monoclinic Al2Cu2SeTe3 [C2, monoclinic]
functional: PET-MAD-S 1.6 (machine-learned potential)
E_f: -0.50 eV/atom

ZnLaRu2Ge2 [P4mm]
functional: rev-vdW-DF2
calculated energy gap: 0.00 eV

orthorhombic AgCd6Pt [Amm2, orthorhombic]
functional: DFT-LDA
density of states N(E) averaged over approximately E_F ± 0.2 eV: 0.287 states/eV per atom

tetragonal Al3Ga2Hf [P-4m2, tetragonal]
functional: GGA-PBEsol
density of states N(E) averaged over approximately E_F ± 0.2 eV: 0.386 states/eV per atom